Calculated properties

We ran r²SCAN on a 2D form of Nb2TaMoS4Se4 (remark: doubtful: it includes the strain energy of another functional's geometry) and found that its energy of mixing from NbMoS2Se2 and NbTaS2Se2 as such sheets is 1.614 meV/atom.